DFT results

formula & system & method & r$_{min}$(Rh–O), charge state q = -2 [Å] & Rh dopant offset from the lattice site at q = -2 [Å] & r$_{min}$(Rh–O), charge state q = -3 [Å] & Rh dopant offset from the lattice site at q = -3 [Å] & r$_{min}$(Rh–O), charge state q = -4 [Å] & Rh dopant offset from the lattice site at q = -4 [Å] \\
\hline
hexagonal La$_2$O$_3$ & Rh$_\text{La}$ center & DD-RSH-CAM & 2.06 & 1.24 & 2.09 & 1.22 & 2.05 & 1.32 \\